Calculated properties

a-SiO₂ (1.4 free OH nm⁻²), etch step (*O)3SiF + HF(g) + HF(g) → (*O)2SiF2 + *OH + HF(g) (HF breaking the Si-O back bond, with a second HF as the proton's relay), Si site with initial bond lengths Si-F 1.58 Å and Si-O 1.63, 1.63, 1.65 Å, breaking the 1.65 Å bond, 1.45 nm² cell / rev-vdW-DF2//r2SCAN+rVV10 (remark: r2SCAN+rVV10 missed its lab check on barriers; a lower adsorbed state, with the proton already passed, may exist; a lower path may exist; one patch of a glass that a learned potential made; one site of one small amorphous model; other bonds change too; the surface is metastable, as it has a lower form) / ΔE‡ relative to the adsorbed reactants 1.00 eV / effective activation energy Ea,eff (largest rise from any state to any subsequent state, desorption included) 1.00 eV
free pair of neutral tin and barium atoms, lowest-lying state found, taken as positive with the positive pole at Ba / scalar-relativistic r2SCAN / electric dipole moment μ(r = 0.8 Å) -1.27 D / electric dipole moment μ(r = 0.9 Å) 0.48 D / electric dipole moment μ(r = 1 Å) 2.03 D / electric dipole moment μ(r = 1.1 Å) 3.72 D / electric dipole moment μ(r = 1.2 Å) 5.07 D / electric dipole moment μ(r = 1.3 Å) 5.97 D
Si-centred dangling bond with O₂Si back-bonds near the interface of SiO₂ on Si(001), model #2, 0.9 Å into the amorphous SiO2 from interface 1, total charge 0, reaction: Si-H + HCl → Si-Cl + H2 / r²SCAN (remark: one path at one site in one model; only H's modes are counted; not checked against measurements) / zero-point energy contribution to the forward reaction barrier for hydrogen (¹H) -0.074 eV / ZPE correction to the forward barrier (D) -0.052 eV / ΔZPE of the reverse barrier with hydrogen -0.061 eV / ZPE correction to the reverse activation energy (D) -0.043 eV / zero-point energy of the products minus that of the reactants, with hydrogen -0.013 eV / reaction ZPE change, products minus reactants, with D -0.009 eV
dissociative attachment process e + AlCl₂(NSi₂H₆) → Cl + AlCl(NSi₂H₆)⁻ in the gas phase / B2GP-PLYP-D3(BJ)//ωB97X-D3(BJ) (remark: not checked against measurements) / minimum energy thermochemically required for the reaction at 0 K 2.89 eV
first intermediate species in the mechanism by which OH⁻ splits the Ge–O linkage of Ge(OH)F₂–OGe(OH)₃ (a molecular cluster model of GeO₂) in water, 3 further explicit waters, etchant at 1 mol/L, associative path; at this point: adduct / ωB97M-V/SMD//B3LYP-D4 / WBI of the Ge–O bond to the leaving group 0.69 / IAO charge on the central Ge atom 1.76 e / q_IAO(leaving O) -0.95 e
reaction MoO2Cl2* + SiH3* → MoO2Cl* + SiH3Cl* on Mo/Si-terminated tetragonal MoSi2(110) / optB88-vdW//rev-vdW-DF2 (remark: the same calculation in rev-vdW-DF2 missed its lab check) / Ea relative to separately adsorbed reactants 0.74 eV
diamond (C), substitutional manganese dopant, q = +1, S = 2/2, without phonon–carrier scattering, n_def = 1×10²⁰ cm⁻³ / r2SCAN + T-matrix and Boltzmann transport (remark: this method missed its lab check on dopants that give free carriers; leaves out scattering by the defect's spin or reorientation) / κph at 300 K for a 20 nm phonon-boundary scattering length 62.5 W/m-K / κph at 300 K for a 100 nm phonon-boundary scattering length 167 W/m-K / κph at 300 K for a 1000 nm phonon-boundary scattering length 318 W/m-K
bare Ru(0001), reaction [C2H3O2]* + Ru(EtCp)2 → EtCp* + [C2H3O2]Ru(EtCp)* (Ru(EtCp)2 = bis(ethylcyclopentadienyl)ruthenium) at a full inhibitor layer of acetic acid (bound by AcOH → C2H3O2* + ½ H2; 7.6 per nm²), less one molecule per cell,, 1.57 nm² cell, gas at 10 Pa / transition-state theory on optB88-vdW//r2SCAN+rVV10 (remark: not checked against measurements; from a constrained structure, not a true saddle; the final products' energy is unknown; with estimated vibrations) / log10 of the net turnover frequency in s⁻¹ at 150 °C, neglecting competing reactions -46.4 / log10 of the net turnover frequency in s⁻¹ at 250 °C, neglecting competing reactions -37.8 / log10 of the net turnover frequency in s⁻¹ at 350 °C, neglecting competing reactions -32.0
a shorted capacitor of wurtzite Al0.75Y0.25N (0001) between Si-ended CoSi2(111) electrodes, 8 cation planes thick, ordered alloy with zigzag chains of the rarer cation, fluorite-type CoSi2 strained to fit the film, abrupt single-domain model, planes counted from the interface that the polarization points away from / r2SCAN+rVV10 (remark: not checked against measurements; an electrode reconstructed) / layer-projected DOS at the Fermi energy, cation layer 1 0.0088 per eV per cation / layer-projected DOS at the Fermi energy, cation layer 2 0.00092 per eV per cation / layer-projected DOS at the Fermi energy, cation layer 3 0.00011 per eV per cation / layer-projected DOS at the Fermi energy, cation layer 4 2.2e-05 per eV per cation / layer-projected DOS at the Fermi energy, cation layer 5 6.6e-05 per eV per cation / layer-projected DOS at the Fermi energy, cation layer 6 0.00049 per eV per cation
gaseous IrF6⁺, triplet, cation of: iridium hexafluoride / ωB97X-D3(BJ) / Ir Hirshfeld charge 1.07 e / lowest Hirshfeld partial charge on any F atom -0.04 e / Hirshfeld charge of the most positive fluorine atom 0.00 e / Hirshfeld ρs(Ir) 1.12 / lowest spin population on an individual fluorine atom from Hirshfeld analysis 0.08 / maximum Hirshfeld atomic spin population for F 0.28
Ru₂Si (ruthenium silicide) in Pnma, orthorhombic, 0.2 at% Ru above stoichiometry / RPBE + transition-state theory with r2SCAN vibrations (remark: the same calculation in r2SCAN missed its lab check on diffusion in compounds; a lower path may exist) / diffusion activation energy Q of Ru in the c direction at 300 °C (net atomic transport, not tracer) 3.36 eV / log10 D_Ru (cm²/s) at 100 °C, ∥ c, net transport, not tracer -45.4 / log10 D_Ru (cm²/s) at 300 °C, ∥ c, net transport, not tracer -29.5 / log10 D_Ru (cm²/s) at 400 °C, ∥ c, net transport, not tracer -25.1
beta-Si₃N₄ in P6₃/m, hexagonal, sulfur at the nitrogen position, 3-fold Si-coordinated N site, mean distance 1.74 Å, total magnetic moment 1 μB for q = -2 and 0 μB for q = -3, metastable configuration for q = -3 / r²SCAN (remark: it has rearranged away from the named sites; one charge is never the lowest (negative U)) / mass-weighted lattice relaxation ΔQ between the -2 and -3 charge states 2.56 amu^½ Å / max. atomic displacement, -2/-3 0.26 Å